IrNi2 in I4/mmm, Pt substituting for Ir, 20% Pt | HISS (remark: doubtful: the cell isn't fully relaxed) | average DOS within approximately ±0.4 eV of the Fermi level: 0.356 states/eV per atom | spin polarization near the Fermi level: -33.99 % | net spin magnetisation per cell: 14.45 Bohr magnetons | maximum local spin moment: 1.108 Bohr magnetons
CdHg3Te4 in R3m, (11-20) surface, 6.9 Å film | HSE06 | calculated E_gap: 1.6 eV
Ga2Ir(10-10) in No. 189, 18.4-Å-thick slab | PBEsol | work function: 4.8 eV
AgCu5 in Cmmm, (010) surface, 10.9 Å film | BEEF-vdW (remark: doubtful: it includes the strain energy of another functional's geometry) | surface energy per unit area: 1.4 J m-2
TcCoSr2O6(100) in No. 87, 8.2-Å-thick slab | PBEsol (remark: not the ground state) | surface energy per unit area: 1.0 J m-2
AuNb8(101) in No. 139, 6.4-Å-thick slab | MS1 | calculated E_gap: 0.0 eV
Ni11YSi in No. 12, neutral silicon on the nickel site (next to 8 Ni and 2 Si), 26-atom simulation cell | PBEsol | average DOS within approximately ±0.4 eV of the Fermi level: 1.343 states/eV per atom | maximum local spin moment: 0.000 Bohr magnetons
Cd4ZnSe2Te3 in R3m, (11-20) surface, 8.8 Å film | PBEsol | VBM depth below vacuum: 5.4 eV
stannite copper zinc germanium sulfide in No. 121, carbon atom occupying a zinc lattice site, substituted fraction x = 1/5 | r²SCAN | unit-cell parameter a: 5.303 Å | unit-cell parameter c: 10.35 Å | average bond length at the dopant site (4 nearest neighbors): 1.910 Å | relative change in volume per atom: -1.740 %
CoY7I12 in No. 148, neutral iodine vacancy (site 1 of 2), 40-atom supercell, referenced to the pure elements | MACE-MPA-0 (machine-learned potential) | formation energy E_f: 2.9 eV
Sn3HfS3Se5 in No. 156, chlorine atom occupying a sulfur lattice site (site 3 of 3), substituted fraction x = 1/9 | HSE06+D3(BJ) (remark: doubtful) | net spin magnetisation per cell: 0.500 Bohr magnetons | maximum local spin moment: 0.048 Bohr magnetons
fergusonite gadolinium niobate, sodium atom occupying a niobium lattice site, substituted fraction x = 1/4 | TASK | net spin magnetisation per cell: 24 Bohr magnetons | maximum local spin moment: 6.749 Bohr magnetons
AgRbI2 in No. 119 | LDA (remark: doubtful: it includes the strain energy of another functional's geometry) | formation energy per atom: -1.1 eV atom⁻¹
high-pressure clinoenstatite (magnesium metasilicate) in No. 15, chromium atom occupying a silicon lattice site, substituted fraction x = 1/8 | HSE06 (remark: doubtful: two programs disagree under PBEsol) | maximum local spin moment: 1.593 Bohr magnetons
CdInSbSe in R3m, Al substituting for Cd, 1 in 7 | PET-OMAD-S (machine-learned potential) | substitution energy E_sub: 0.1 eV
Rh3Ir4Fe(010) in No. 12, 5.4-Å-thick slab | PBEsol | magnetic moment per atom: 0.3 μ_B/atom
plutonium (Pu) in No. 70, (010) facet, 9.7-Å-thick slab | HSE06 (remark: doubtful: it includes the strain energy of another functional's geometry) | surface energy per unit area: 1.9 J m-2
BiZr2Sc2As in No. 107, neutral scandium vacancy (9-fold site), 30-atom supercell, referenced to the pure elements | HSE06 (remark: doubtful: it includes the strain energy of another functional's geometry) | formation energy E_f: 2.3 eV
Zr2GaN in P63/mmc | HSE06 | average DOS within approximately ±0.4 eV of the Fermi level: 0.294 states/eV per atom
In3S4 in No. 141, magnesium atom occupying an indium lattice site (6-fold site), substituted fraction x = 1/12 | PBEsol | unit-cell parameter a: 7.732 Å | unit-cell parameter c: 10.92 Å | average bond length at the dopant site (6 nearest neighbors): 2.608 Å | relative change in volume per atom: -1.526 %
VCr8 in I4/mmm | optB86b-vdW | average DOS within approximately ±0.4 eV of the Fermi level: 0.687 states/eV per atom
YAlGeO5 in Pbam, F substituting for O (next to 2 Ge), 1 in 20 | HSE06 (remark: doubtful: it includes the strain energy of another functional's geometry) | substitution energy E_sub: 1.9 eV
Cd2MgTe3 in No. 156, phosphorus atom occupying a tellurium lattice site (site 5 of 6), substituted fraction x = 1/18 | r²SCAN | substitution energy E_sub: 2.1 eV
Sc4InC2S in P-6m2, neutral S-on-In antisite, 32-atom cell | HSE06 | average DOS within approximately ±0.4 eV of the Fermi level: 0.181 states/eV per atom
Zr2CaSrN4 in No. 74 | optB86b-vdW (remark: doubtful: it includes the strain energy of another functional's geometry) | enthalpy of mixing ΔH_mix from the Imma end members CaZrN2 and SrZrN2: 62.48 meV per atom
La2Rh4AgSn3 in C222, As substituting for Sn (8-fold site), 1 in 9 | rev-vdW-DF2 (remark: doubtful: it includes the strain energy of another functional's geometry) | substitution energy E_sub: -0.5 eV
Al3InP4 in No. 6 | r²SCAN | unit-cell parameter a: 6.476 Å | lattice parameter b: 3.934 Å | unit-cell parameter c: 6.825 Å
dinickel boride (Ni2B) in No. 140, tantalum atom occupying a nickel lattice site, substituted fraction x = 1/16 | HSE06 (remark: doubtful: it includes the strain energy of another functional's geometry) | substitution energy E_sub: -0.5 eV
AlAg8 in No. 139 | AM05 (remark: doubtful: it includes the strain energy of another functional's geometry) | formation energy per atom: 0.0 eV atom⁻¹
Mo2WTaS8 in No. 6 | GFN1-xTB (tight binding) | average DOS within approximately ±0.4 eV of the Fermi level: 0.364 states/eV per atom
Ta2Hf2C3(001) in No. 12, 15.9-Å-thick slab | r²SCAN | surface energy per unit area: 2.5 J m-2
MoOCl4 in I4 | r2SCAN+rVV10 | unit-cell parameter a: 8.274 Å | unit-cell parameter c: 3.996 Å | calculated density: 3.080 g cm⁻³ | mean nearest-neighbor separation: 2.094 Å | nearest-neighbor distance averaged over Cl atoms: 2.293 Å